Calculated properties

| crystal | space group | method | result |
|---|---|---|---|
| ZrHfNaN₃ | C2/m, #12 | PBEsol | mean electronic relative permittivity 7.941; long-wavelength refractive index (mean over directions) 2.818 |
| AgGa2PTe2 | I-4m2 | LDA | volume 25.9 Å³/atom |